First-principles data

theta-Al2O3, (100) surface, 17.4 Å thick film; WC; E_vac − E_VBM 6.96 eV
MgCdZn2O4 (Cm, No. 8), (010) surface, 5.0 Å thick film; PBE+D3(BJ); E_vac − E_VBM 5.70 eV
Cd3ZnS2Se2 (Cm, No. 8), (010) surface, 8.3 Å thick film; GGA-PBEsol; E_vac − E_VBM 5.97 eV
rhombohedral Bi2Te3 (R-3m), sheet, 2 layers; HSE06 hybrid DFT; E_vac − E_VBM 5.39 eV; vs experiment: Bi2Te3 (R-3m): ionisation energy 5.3 eV (photoemission threshold)
MgCdHg3S5 (Imm2, No. 44), (100) surface, 4.1 Å thick film; GGA-PBE; E_vac − E_VBM 5.75 eV
lonsdaleite Ge, (11-20) surface, hydrogen-terminated film, 8.1 Å thick; HSE06 hybrid DFT; E_vac − E_VBM 5.06 eV
MoSTe, neutral Te vacancy (VTe) in a sheet, simulation box of 36 atoms; GGA-PBE (remark: doubtful); E_vac − E_VBM 4.44 eV
CsCd4As3 (R-3m, No. 166), (11-20) surface, 4.5 Å thick film; GGA-PBEsol; E_vac − E_VBM 3.89 eV
GeSi3 (P3m1, No. 156), (11-20) surface, hydrogen-terminated film, 3.9 Å thick; GGA-PBE; E_vac − E_VBM 5.58 eV
Sr2HfZrO6 (P21/c, No. 14), (001) surface, 5.9 Å thick film; r²SCAN+rVV10; E_vac − E_VBM 5.24 eV
SiO2, (100) film, film thickness ~8 Å; HSEsol; E_vac − E_VBM 10.01 eV
In2SeS (P3m1), sheet, 3 layers; HSE06@PBE (remark: doubtful); E_vac − E_VBM 6.19 eV
MgZnO2 (Pmn21), (100) surface, 9.8 Å film; GGA-PBE; E_vac − E_VBM 5.71 eV
InGaP2 (P3m1), (11-20) surface, 4.0 Å film; GGA-PBEsol; E_vac − E_VBM 5.71 eV
TiO2 (Pnma, No. 62), (010) surface, 7.5 Å thick film; HSE06 hybrid DFT; E_vac − E_VBM 8.78 eV; vs experiment: TiO2 (anatase, I41/amd): ionisation energy 7.3 eV (valence band maximum relative to vacuum)
Al5P3As2 (Imm2, No. 44), (100) surface, 5.9 Å thick film; r2SCAN meta-GGA; E_vac − E_VBM 5.69 eV
Sn2ZrPtS4Se4, neutral Sn vacancy (VSn) in a sheet, simulation box of 36 atoms; HSE06 hybrid DFT; E_vac − E_VBM 6.28 eV
LiZnP, (110) film, film thickness ~14 Å; GGA-PBE; E_vac − E_VBM 4.12 eV
AgRhO2 (P63/mmc), (10-10) surface, 5.3 Å film; PW91; E_vac − E_VBM 4.75 eV
BaSnS2, (010) film, about 12 Å thick, with Ca for the outermost Ba; GGA-PBE; E_vac − E_VBM 4.49 eV
ZrTiO4 (P2/c), (001) surface, 10.2 Å film; vdW-DF-cx; E_vac − E_VBM 6.20 eV
BN (Fmm2, No. 42), sheet, 1L; WC; E_vac − E_VBM 5.98 eV
SnSi2Ge3 (Imm2), (010) surface, 6.1 Å film, hydrogen-capped; HSE06@PBE; E_vac − E_VBM 4.63 eV
2H-SnS2 (P-3m1, No. 164), sheet, 1L; TPSS; E_vac − E_VBM 6.82 eV; vs experiment: SnS2 (P-3m1): ionisation energy 6.54 eV
Li3As (Fm-3m, No. 225), (110) surface, 15.2 Å thick film; vdW-DF; E_vac − E_VBM 3.86 eV
In3Ga2P3As2 (Imm2, No. 44), (010) surface, 8.1 Å thick film; PBE0; E_vac − E_VBM 5.75 eV
Ta2O5 (Cmmm, No. 65), (010) surface, 6.6 Å thick film; SCAN; E_vac − E_VBM 5.92 eV
Y2ScGaN4 (R3m, No. 160), (11-20) surface, 4.9 Å thick film; GGA-PBE; E_vac − E_VBM 3.35 eV
chalcopyrite CuInS2 (I-42d, No. 122), (110) surface, 3.9 Å thick film; GGA-PBE; E_vac − E_VBM 5.41 eV; vs experiment: CuInS2 (I-42d): ionisation energy 5.05 eV
Janus SnSSe (P3m1), sheet, 1 layer; PBE+rVV10L (remark: doubtful); E_vac − E_VBM 6.30 eV
Zn2SeTe (P3m1, No. 156), (11-20) surface, 8.3 Å thick film; HSE06@PBE; E_vac − E_VBM 6.02 eV
CdHgTe2, (11-20) film, ~9 Å slab cut parallel to {110} of the cubic parent structure, with S occupying the outermost Te sites; LAK; E_vac − E_VBM 5.62 eV